[r2SCAN+rVV10//rev-vdW-DF2] the reaction Ta(CH3C(CH2)(CH3)N)(N(CH3)2)3* → Ta(N(CH3)2)3* + CH3C(CH2)(CH3)N* on N-terminated ε-TaN(10-11) (remark: the same calculation in rev-vdW-DF2 missed its lab check): transition-state energy relative to the adsorbed reactant = 1.61 eV
[optB88-vdW//rev-vdW-DF2] CCHCHO* dissociation to CCHCO* + H* at the (111) surface of platinum (remark: the same calculation in rev-vdW-DF2 missed its lab check): transition-state energy relative to the adsorbed reactant = 0.64 eV
[r2SCAN+rVV10//rev-vdW-DF2] Al(Me-amd)(C2H5)2(a) → Al(C2H5)2(a) + Me-amd(a) over RuAl(110) with Al/Ru termination, Me-amd: N,N'-dimethylacetamidinate (remark: the same calculation in rev-vdW-DF2 missed its lab check; the slab's lower magnetic state isn't used): transition-state energy relative to the adsorbed reactant = 0.37 eV, E_a,app (from the gas-phase reactant) = -2.43 eV
[optB88-vdW//rev-vdW-DF2] the reaction CF3C(O)O* → CF3CO* + O* on Ir(100) (remark: the same calculation in rev-vdW-DF2 missed its lab check): transition-state energy relative to the adsorbed reactant = 0.54 eV
[RPBE//rev-vdW-DF2] reaction TiF4* → TiF3* + F* on Al-terminated γ-TiAl(110) precovered with 8.8 CH3 per nm², simulation cell of 1.37 nm² in the surface plane (remark: the surface itself rearranges; the layer rearranges into a higher form than its reference, and a lower one may exist; the layer has a lower arrangement that the search missed; the barrier may be too high, as the path starts above the reactants' lowest state; the search may have missed a lower arrangement of the layer; may include a further rebuilding of the surface; the layer is metastable; the reactant is unbound in this method, so this means little): transition-state energy relative to the adsorbed reactant = 1.54 eV
[rev-vdW-DF2] splitting of surface-bound SiCl2 into surface-bound SiCl and Cl on the Co/Si-terminated (100) face of CoSi already carrying 10.2 adsorbed oxygen atoms per square nanometer, simulation cell of 1.17 nm² in the surface plane (remark: this method missed its lab check on clean surfaces' barriers; the surface itself rearranges; the layer rearranges into a lower form than its reference; the saddle has no imaginary mode on a rigid slab; counts from the reactant's rearranged layer; may include a further rebuilding of the surface): transition-state energy relative to the adsorbed reactant = 0.00 eV
[rev-vdW-DF2] surface reaction CH2NH* → CH2* + NH* over Al-terminated D0_23-ZrAl3(110) (remark: this method missed its lab check): transition-state energy relative to the adsorbed reactant = 1.00 eV, E_a,app (from the gas-phase reactant) = -0.80 eV
[optB88-vdW//rev-vdW-DF2] HCHO* → CH2* + O* on Ru(0001) with 3.1 Me-amd per nm², 1.59 nm² cell, Me-amd: N,N'-dimethylacetamidinate (remark: the same calculation in rev-vdW-DF2 missed its lab check on clean surfaces' barriers): transition-state energy relative to the adsorbed reactant = 0.81 eV, reverse barrier height, E_b,rev, from products at infinite separation on the surface = 1.92 eV
[rev-vdW-DF2] SiH2F(ads) → SiHF(ads) + H(ads) on CoSi2(110) with mixed Co/Si termination (remark: this method missed its lab check): transition-state energy relative to the adsorbed reactant = 0.13 eV
[r2SCAN+rVV10//rev-vdW-DF2] the reaction Co(tmeda)(C2H4)Cl* → Co(tmeda)Cl* + C2H4* on Co(0001), tmeda: tetramethylethylenediamine (remark: the same calculation in rev-vdW-DF2 missed its lab check; a bond is so stretched that an adsorbate may be little more than its pieces; its magnetic state may differ from rev-vdW-DF2's; only an estimate, as no saddle converged; the top lies below the separated reactants or products): transition-state energy relative to the adsorbed reactant = -0.12 eV
[optB88-vdW//rev-vdW-DF2] cyclopentadienyl detachment step on Hf–N-terminated HfN(100) (Hf(N(CH3)2)3(Cp)* → Hf(N(CH3)2)3* + (Cp)*) (remark: the same calculation in rev-vdW-DF2 missed its lab check; a much lower path may exist; only an estimate, as no saddle converged): transition-state energy relative to the adsorbed reactant = 1.28 eV, E_a,app (from the gas-phase reactant) = -1.37 eV
[r2SCAN+rVV10//rev-vdW-DF2] surface reaction MoBr(ads) → Mo(ads) + Br(ads) on Mo(111) (remark: the same calculation in rev-vdW-DF2 missed its lab check; only an estimate, as no saddle converged): transition-state energy relative to the adsorbed reactant = 0.33 eV
[RPBE//rev-vdW-DF2] MoO2Br2* dissociation into MoO2Br* and Br* on Si-terminated Mo3Si(110) with 17.7 preadsorbed Mo atoms per nm², simulation cell of 1.35 nm² in the surface plane (remark: it may split as it lands): transition-state energy relative to the adsorbed reactant = 0.01 eV
[r2SCAN+rVV10//rev-vdW-DF2] the reaction SiH2I2* → SiH2I* + I* on Ru/Si-terminated CsCl-type RuSi(110) precovered with 12.3 O per nm², 0.97 nm² cell (remark: the same calculation in rev-vdW-DF2 missed its lab check on clean surfaces' barriers; the surface itself rearranges; the layer rearranges into a lower form than its reference; it may split as it lands; the layer has a lower arrangement that the search missed; counts from the reactant's rearranged layer; the search may have missed a lower arrangement of the layer; may include a further rebuilding of the surface): transition-state energy relative to the adsorbed reactant = 1.49 eV
[rev-vdW-DF2] I transfer from adsorbed SiF2I2 to the Mo/Si-terminated tetragonal MoSi2(110) surface to give SiF2I* and I* (remark: this method missed its lab check): transition-state energy relative to the adsorbed reactant = 0.05 eV, E_a,app (from the gas-phase reactant) = -2.12 eV
[RPBE//rev-vdW-DF2] splitting of surface-bound Si3H8 into adsorbed SiH3SiHSiH3 and one hydrogen adatom on the silicon-terminated (112) face of tetragonal WSi2 precovered with 14.5 fluorine atoms per square nanometer, simulation cell of 1.24 nm² in the surface plane (remark: the surface itself rearranges; the layer rearranges into a lower form than its reference; the layer has a lower arrangement that the search missed; counts from the reactant's rearranged layer; the top may be too high, as its layer is in a higher form than the reactant's; may include a further rebuilding of the surface; the reactant is unbound in this method, so this means little): transition-state energy relative to the adsorbed reactant = 1.46 eV
[RPBE//rev-vdW-DF2] Rh(CH2CHCH2)(CO)2* → Rh(CH2CHCH)(CO)2* + H* on Rh(211) precovered with 7.5 CO/nm², simulation cell of 1.07 nm² in the surface plane (remark: the layer rearranges into a higher form than its reference, and a lower one may exist; the barrier may be too high, as the path starts above the reactants' lowest state; the reactant is unbound in this method, so this means little): transition-state energy relative to the adsorbed reactant = 0.94 eV
[r2SCAN+rVV10//rev-vdW-DF2] reaction NiCp(NO)* → Ni(NO)* + (Cp)* on Al/Ni-terminated NiAl(110) precovered with 10.7 H per nm², simulation cell of 0.94 nm² in the surface plane (remark: the same calculation in rev-vdW-DF2 missed its lab check on clean surfaces' barriers; the layer rearranges into a higher form than its reference, and a lower one may exist; the barrier may be too high, as the path starts above the reactants' lowest state; the saddle has no imaginary mode on a rigid slab): transition-state energy relative to the adsorbed reactant = 3.75 eV
[rev-vdW-DF2] reaction Cu(acac)* → Cu(CH3C(O)CHC(CH2)O)* + H* on Al/Cu-terminated θ-CuAl2(101), acac: acetylacetonate (remark: this method missed its lab check): transition-state energy relative to the adsorbed reactant = 1.13 eV
[r2SCAN+rVV10//rev-vdW-DF2] reaction Si2H6* → 2 SiH3* on Si-terminated PtSi(011) (axes b < a < c) precovered with 3.8 CH3 per nm², simulation cell of 1.58 nm² in the surface plane (remark: the same calculation in rev-vdW-DF2 missed its lab check on clean surfaces' barriers): transition-state energy relative to the adsorbed reactant = 0.61 eV, reverse barrier height, E_b,rev, from products at infinite separation on the surface = 2.26 eV, E_a,app (from the gas-phase reactant) = 0.15 eV, E_TS(covered) − E_TS(clean), both relative to the gas phase = 0.04 eV
[optB88-vdW//rev-vdW-DF2] CH2N* → CH2* + N* step on the (001) face of Al/Cu-terminated η2-CuAl, indexed with b < c < a (remark: the same calculation in rev-vdW-DF2 missed its lab check; a structure isn't fully relaxed): transition-state energy relative to the adsorbed reactant = 1.84 eV
[optB88-vdW//rev-vdW-DF2] dissociation of adsorbed cyclo[C(CH3)(SiH)CHCHCHCH] into adsorbed cyclo[C(CH3)(Si)CHCHCHCH] and adsorbed H on the Si-terminated (210) surface of HfSi (cell axes ordered b < c < a) (remark: the same calculation in rev-vdW-DF2 missed its lab check): transition-state energy relative to the adsorbed reactant = 0.63 eV
[optB88-vdW//rev-vdW-DF2] reaction cyclo[C(CH3)(NCH3)N(CH3)SiH2]* → SiH2C(CH3)(NCH3)2* on Ni/Si-terminated NiSi(010) (axes b < a < c) (remark: the same calculation in rev-vdW-DF2 missed its lab check; a bond is so stretched that an adsorbate may be little more than its pieces; the barrier may be far too high, as the path may not begin at the reactant's lowest pose; only an estimate, as no saddle converged): transition-state energy relative to the adsorbed reactant = 0.29 eV
[r2SCAN+rVV10//rev-vdW-DF2] reaction Al(CH3)2Cl* → Al(CH3)2* + Cl* on Al-terminated Al3Ti(110) precovered with 3.6 CH3CH(CH3)O per nm², simulation cell of 1.4 nm² in the surface plane (remark: the same calculation in rev-vdW-DF2 missed its lab check on clean surfaces' barriers; the layer rearranges into a higher form than its reference, and a lower one may exist; an adsorbed state may be short-lived; the saddle has no imaginary mode on a rigid slab): transition-state energy relative to the adsorbed reactant = 0.54 eV
[rev-vdW-DF2] the reaction SiFI3* → SiI3* + F* on Si-terminated Mo5Si3(110) (remark: this method missed its lab check; the path may rise further; only an estimate, as no saddle converged; further bonds break past the saddle): transition-state energy relative to the adsorbed reactant = 0.03 eV, E_a,app (from the gas-phase reactant) = -0.78 eV